r2SCAN+U predicts that Fe5Sn(PO4)6 in R3 has an electron density of states mass of 22 m_e, an effective density of conduction states at 300 K of 2.6e+21 per cm³, a distance to the next conduction band of its spin of 0.00 eV, a distance to the conduction bottom of the other spin of 1.03 eV, a hole density of states mass of 16 m_e and an effective density of valence states at 300 K of 1.5e+21 per cm³.
r2SCAN+U predicts that RbU(PO4)2 in P-3m1 has an electron density of states mass of 7.2 m_e, an effective density of conduction states at 300 K of 4.8e+20 per cm³, a distance to the next conduction band of its spin of 0.07 eV, a distance to the conduction bottom of the other spin of 0.24 eV, a hole density of states mass of 26 m_e and an effective density of valence states at 300 K of 3.4e+21 per cm³.
r2SCAN+rVV10 gives CsNpSn2Br8 in P-1 an electron density of states mass of 13 m_e, an effective density of conduction states at 300 K of 1.2e+21 per cm³, a distance to the next conduction band of its spin of 0.04 eV, a distance to the conduction bottom of the other spin of 0.21 eV, a hole mass of 5.3 m_e and a hole density of states mass of 6.5 m_e.
r2SCAN+rVV10 gives triclinic C3H9Cl2N5 in No. 2 an electron density of states mass of 3.9 m_e, an effective density of conduction states at 300 K of 1.9e+20 per cm³, a distance to the next conduction band of 0.04 eV, a hole mass of 7.4 m_e, a hole density of states mass of 7.2 m_e and an effective density of valence states at 300 K of 4.8e+20 per cm³.
r2SCAN meta-GGA gives monoclinic CaSn2F6 in No. 15 an electron density of states mass of 6.0 m_e, an effective density of conduction states at 300 K of 3.7e+20 per cm³, a distance to the next conduction band of 0.12 eV, a hole mass of 1.5 m_e, a hole density of states mass of 2.1 m_e and an effective density of valence states at 300 K of 7.4e+19 per cm³.
r2SCAN+rVV10 gives monoclinic Tl5USe5 in No. 12 an electron density of states mass of 4.0 m_e, an effective density of conduction states at 300 K of 2e+20 per cm³, a distance to the next conduction band of its spin of 0.09 eV, a hole mass of 1.2 m_e, a hole density of states mass of 3.3 m_e and an effective density of valence states at 300 K of 1.5e+20 per cm³.
r2SCAN meta-GGA predicts that trigonal Tl3DyAs2O6 in No. 164 has an electron density of states mass of 5.9 m_e, an effective density of conduction states at 300 K of 3.6e+20 per cm³, a distance to the next conduction band of 0.01 eV, a hole mass of 1.1 m_e, a hole density of states mass of 3.4 m_e and an effective density of valence states at 300 K of 1.6e+20 per cm³.
r2SCAN meta-GGA gives β-ThSiO4 an electron density of states mass of 10 m_e, an effective density of conduction states at 300 K of 8.4e+20 per cm³, a distance to the next conduction band of 0.00 eV, a hole mass of 2.4 m_e, a hole density of states mass of 3.0 m_e and an effective density of valence states at 300 K of 1.3e+20 per cm³.